Calculated properties

## tetragonal (P42/nmc) ZrO2 with Y on 3.12% of the cation sites, Ga on 3.12% of the cation sites and compensating vacancies on 1.56% of the O sites, stress-free, one quasi-random Zr30YGaO63 cell
HSE results
remark: not checked against measurements
ε∞ (mean): 4.66

## polar orthorhombic (Pca21) HfO2 with Sr on 6.25% of the cation sites and compensating vacancies on 3.12% of the O sites, fully relaxed, single Hf30Sr2O62 SQS
LDA results
remark: not checked against measurements
ε∞ (mean): 5.04

## polar orthorhombic (Pca21) HfO2 with Zr on 25% of the cation sites, fully relaxed, single Hf24Zr8O64 SQS
LDA results
remark: not checked against measurements
ε∞ (mean): 5.25

## layer-doped t-ZrO2 (P42/nmc, Y cation fraction 12.5%, adjacent cation planes parallel to the polar phase's ac plane filled in succession, charge compensated by vacancies on 3.12% of the O sublattice), unstrained Zr28Y4O62 supercell
r²SCAN results
remark: the tetragonal cell is distorted, and is tetragonal only on average
ε∞ (mean): 4.90

## monoclinic ZrO2 (P21/c) alloyed with La and Nb at 12.5% and 12.5% of the metal sites, respectively, fully relaxed, single Zr24La4Nb4O64 SQS
r²SCAN+rVV10 results
remark: not checked against measurements
ε∞ (mean): 5.09

## polar orthorhombic (Pca21) HfO2 with Ba on 3.12% of the cation sites and compensating vacancies on 1.56% of the O sites, fully relaxed, single Hf31BaO63 SQS
r²SCAN+rVV10 results
remark: not checked against measurements
ε∞ (mean): 4.71

## monoclinic Hf0.5Zr0.5O2, space group P21/c, doped with antimony (12.5% of cation sites) and containing 3.12% compensating oxygen vacancies, fully relaxed, single Hf14Zr14Sb4O62 SQS
LDA results
remark: not checked against measurements
ε∞ (mean): 5.44

## monoclinic ZrO2 (P21/c) alloyed with Al and Nb at 12.5% and 12.5% of the metal sites, respectively, fully relaxed, single Zr24Al4Nb4O64 SQS
LDA results
remark: not checked against measurements
ε∞ (mean): 5.35

## P42/nmc ZrO2 containing 12.5 cation% La, 6.25 cation% Ge and compensating vacancies on 3.12% of O sites, fully relaxed, single Zr26La4Ge2O62 SQS
LDA results
remark: not checked against measurements; the tetragonal cell is distorted, and is tetragonal only on average
ε∞ (mean): 5.36

## monoclinic P21/c HfO2 doped with 12.5% Sn on the cation sites, fully relaxed, single Hf28Sn4O64 SQS
HSE results
remark: not checked against measurements
ε∞ (mean): 4.25

## tetragonal (P42/nmc) Hf0.5Zr0.5O2 with La on 12.5% of the cation sites and compensating vacancies on 3.12% of the O sites, clamped to the polar phase's (001) plane at 0% biaxial strain, in its own lowest orientation, one quasi-random Hf14Zr14La4O62 cell
r²SCAN results
remark: not checked against measurements; the tetragonal cell is distorted, and is tetragonal only on average
ε∞ (mean): 4.80

## polar orthorhombic (Pca21) HfO2 with Pr on 12.5% of the cation sites and compensating vacancies on 3.12% of the O sites, fully relaxed, single Hf28Pr4O62 SQS
GGA-PBEsol results
remark: not checked against measurements; the polar phase is strongly distorted
ε∞ (mean): 5.04